Simulation summary

Crystal; Case; Method; Remark; Gibbs energy of reaction at 25 °C [kJ/mol]
the aqueous reaction SiH2F(GeH3) + H2O → SiH2F(OH) + GeH4; undissociated molecules at 1 mol/L in pure water, no explicit solvent; PBE0-D3(BJ)/SMD//B3LYP-D4; checked against only a few measurements; -88.5
solution reaction H2O + Ti(OH)3(OTiF(OH)2) → TiF(OH)3 + Ti(OH)4 (solvent: water); 1 M undissociated species in pure water, implicit solvent only; DLPNO-CCSD(T)/CBS//B3LYP-D4 plus ωB97M-V/SMD solvation; checked against only a few measurements; 20.0